Computed values

Calculations on a C atom (bonded to H, 2 C and Sc; C-C 1.41 Å, C-Sc 2.49 Å; one of 10 alike) of intact adsorbed ScCp3 on α-cristobalite SiO2(101) with 4.9 single silanols per nm² (coverage 0.61 per nm²) with r2SCAN ΔSCF on r2SCAN+rVV10 geometries (remark: its lab check passed, but had no case like this; partly dissociated, with a bond stretched by over 18%) yield a BE(C 1s) relative to E_vac of the surface prior to adsorption (single-line experimental calibration) of 289.32 eV.
Calculations on GaCl3 on the bare RuAl(110) surface (coverage 1.00 per nm², reacted: split into GaCl (on Ru) and 2 × Cl (on Al and Ru), 2 Ga-Cl bonds opened) with r2SCAN+rVV10 yield a change in nonlocal dispersion energy on adsorption of -0.53 eV.
With r2SCAN, we obtain for the P–P complex (P_{Si}–P_{Si}) in beta-Si3N4 (charge 0, Cs symmetry, local vibrational mode: the 4th highest of 4, in a phonon gap) (remark: its lab check passed, but had no case like this) a harmonic vibrational frequency of 796 cm^-1.
With LC-ωPBE-D3(BJ)/SMD//B3LYP-D4, we obtain for Ge-Ge bond cleavage in Ge(GeH3)2F-GeH3 (a cluster model of germanium) by HF2⁻ in aqueous solution (microsolvated by 3 extra waters, 1 mol/L etchant, associative route) (remark: this method missed its lab check; in ωB97M-V/SMD it lies below a neighboring minimum, so is no barrier from that side) a Gibbs energy of the second transition state relative to the separated reactants (Ge-F forms, Ge-Ge breaks and H transfer, 25 °C) of 145.9 kJ/mol and a free energy of the H-transfer transition state TS3 relative to the isolated reactants at 25 °C of 138.4 kJ/mol.
Calculations on the dissociation of H2NO into HNO and H in the gas phase with B2GP-PLYP-D3(BJ)//ωB97X-D3(BJ) (remark: not checked against measurements) yield a ΔE_diss(0 K) of 2.74 eV.
With LAK on r2SCAN geometries, we obtain for a Ga atom (bonded to 4 O; 2.93 Å from the defect) at an O vacancy (charge +2; the missing O was bonded to 2 Ga and 1 Zn; nearest metals Zn at 1.9 Å, Ga at 2.2 Å, Zn at 2.5 Å, Zn at 2.6 Å and Ga at 2.9 Å) in amorphous In-Ga-Zn oxide (In:Ga:Zn = 1:1:2) (remark: such values missed their lab check; a learned potential made the glass; includes a lasting rearrangement of the glass) a ⁷¹Ga NMR quadrupolar coupling parameter C_Q of -11.2 MHz.
With r2SCAN, we obtain for H on O's site in MgO [Fm-3m] (charge +1) an isotropic on-site force constant of H of 3.6 eV/Å².
Calculations on wurtzite-type GaN containing Si at 18.8% of cation sites and charge-balancing cation vacancies at 6.25% of cation sites (zero stress, one Ga36Si9N48 special quasirandom structure (SQS)) with r2SCAN+rVV10 yield an average Born dynamical charge of Ga transverse to the c axis of 2.65 e, a mean Z*33 of Ga (3 ∥ c) of 2.79 e, an average Born dynamical charge of Si transverse to the c axis of 3.15 e, a mean Z*33 of Si (3 ∥ c) of 3.18 e, an average Born dynamical charge of N transverse to the c axis of -2.58 e and a mean Z*33 of N (3 ∥ c) of -2.69 e.